DFT-HSE06 predicts that Zn2MgAs2 (P-3m1, No. 164) (fixed MgZn2P2 cell) has a lowest optical phonon frequency at Γ (imaginary shown as negative) of 91.54 cm^-1.
MACE-MPA-0 (machine-learned potential) gives CaAg4P2 (Cmmm) (at 2.5 GPa) a lowest optical phonon frequency at Γ (imaginary shown as negative) of 70.81 cm^-1.